Calculated properties

crystal & space group & functional & bulk modulus K [GPa] \\
\hline
type-II clathrate CsNa$_2$Si$_{17}$ & - & r2SCAN meta-GGA & 81 \\
ThCr2Si2-type KNi2Se2 & I4/mmm & r2SCAN meta-GGA & 44 \\